rev-vdW-DF2 run on CaPbSn2F4I4 (space group P4mm, no. 99), superlattice, 1/1 stacking finished: average volume per atom = 25.5 Å³/atom
HSEsol run on BiSbTe3, two-dimensional crystal finished: calculated band gap = 1.18 eV
PET-OMAD-S+D3(BJ) (machine-learned potential) run on ordered Al0.5Ga0.5P0.25As0.5Sb0.25 (space group Amm2, no. 38), superlattice, 1/1 stacking finished: bulk modulus B = 68 GPa
PBEsol run on ordered Mg0.5Cd0.5Te (space group P-4m2, no. 115) finished: calculated band gap = 1.42 eV